Simulation summary

Q: What does transition-state theory on r2SCAN+rVV10 (no better than guessing on published processes) give for the initial uptake of PCl3 with no inhibitor on Si0.5Ge0.5(100)-(2×1), with one Cl on each dimer atom versus amorphous SiO2 with 4.1 OH per nm² (under 10 Pa of precursor) (remark: this method missed its lab check on sticking probabilities; first steps on ideal surfaces, not a film's selectivity; one patch of a glass that a learned potential made; the limits are for a further step that takes 1 s or no time; the slab has a lower form; this approach missed its lab check on selectivity)?
A: The lower limit of log10 of the uptake-rate selectivity for Cl-terminated SiGe over SiO$_{2}$ at 400 °C is -12.8, the lower limit of log10 of the uptake-rate selectivity for Cl-terminated SiGe over SiO$_{2}$ at 500 °C is -12.9, the lower limit of log10 of the uptake-rate selectivity for Cl-terminated SiGe over SiO$_{2}$ at 600 °C is -13.0, the upper bound on log₁₀[r$_{uptake}$(Cl-terminated SiGe)/r$_{uptake}$(SiO$_{2}$)] at T = 400 °C is -7.4, the upper bound on log₁₀[r$_{uptake}$(Cl-terminated SiGe)/r$_{uptake}$(SiO$_{2}$)] at T = 500 °C is -6.5 and the upper bound on log₁₀[r$_{uptake}$(Cl-terminated SiGe)/r$_{uptake}$(SiO$_{2}$)] at T = 600 °C is -5.8.